| Crystal | Symmetry | Case | Method | Calculated minimum direct band gap [eV] |
|---|---|---|---|---|
| Li2O2Pd | Immm | uniaxially strained by -2.25% along [010] | PBEsol | 1.739 |
| GeO8SiSn2 | Pmmm | under biaxial strain of +1% in the (001) plane | HSE06@PBE | 2.723 |
| CGeK4S6 | P-62m | - | r²SCAN | 2.229 |
| Hf2ZrTiO8 | Cm | - | r²SCAN | 3.538 |